First-principles data

* Si diffusion along the Σ13 (510)[001] symmetric tilt grain boundary in fcc Al: RPBE (remark: the same calculation in r2SCAN missed its lab check) E$_m$ of the substitutional Si–Al vacancy pair along [001] 0.38 eV, E$_m$ of the substitutional Si–Al vacancy pair along [1$\bar{5}$0] 1.03 eV